According to hybrid DFT (HSE06), the (101̄) surface of K₄Mo₂O₆S₂·3H₂O in C2/c (top layer K, then S, from the bulk band edges) has a conduction band minimum below the vacuum level of 1.85 eV.
According to hybrid DFT (HSE06), the (110) surface of ordered AgAlTe₀.₅Se₁.₅ in C2 (top layer Se, then Al, from the bulk band edges) has a conduction band minimum below the vacuum level of 4.03 eV.
At the hybrid DFT (HSE06) level, the (010) surface of CuTiF₆ in P1̄ (top layer F, then 2 F, from the bulk band edges) shows a conduction band minimum below the vacuum level of 5.56 eV.
At the r2SCAN+rVV10 level, the (101̄1) surface of Rb₄CaBr₆ in R3̄c (top layer Rb, then Br, from the bulk band edges) shows a conduction band minimum below the vacuum level of 1.40 eV.
According to r2SCAN+rVV10, the (0001) surface of CaCl₂·6H₂O in P321 (top layer Cl, then 3 H, from the bulk band edges) has a conduction band minimum below the vacuum level of 3.08 eV.
According to hybrid DFT (HSE06), the (100) surface of BaSr3O4 in Pm-3m (ending in BaSrO2 over Sr2O2, from the bulk band edges) has a conduction band minimum below the vacuum level of -0.54 eV.
In the lab, SnS2 (P-3m1) shows an electron affinity of 4.16 eV (single crystal, 300 K, slight surface contamination, possible band bending, XPS and IPES). At the hybrid DFT (HSE06) level, the (111) surface of SnS₂ in Fd3̄m (top layer a half-occupied layer of Sn, then 4 S, from the bulk band edges) shows a conduction band minimum below the vacuum level of 4.67 eV.
According to hybrid DFT (HSE06), the (11-20) surface of Rb3H6TeO6Cl3 in R-3c (ending in Cl over 2 Rb, from the bulk band edges) has a conduction band minimum below the vacuum level of 1.81 eV.
According to hybrid DFT (HSE06), the (110) surface of Ag₂CdSiTe₂Se₂ in C2 (top layer a half-occupied layer of Cd, then Se, from the bulk band edges) has a conduction band minimum below the vacuum level of 4.43 eV.
At the DFT (r2SCAN) level, the (101) surface of RhAsO₄ in I4₁md (top layer O, then RhO₂, from the bulk band edges) shows a conduction band minimum below the vacuum level of 6.45 eV.
At the r2SCAN+rVV10 level, the (001) surface of Tl₂Te₃ in C2/c (top layer a half-occupied layer of Te, then Te and Tl, from the bulk band edges) shows a conduction band minimum below the vacuum level of 4.11 eV.
At the DFT (r2SCAN) level, the (001) surface of SrLu2O4 in Pnma (ending in O over O and Sr, from the bulk band edges) shows a conduction band minimum below the vacuum level of 1.27 eV.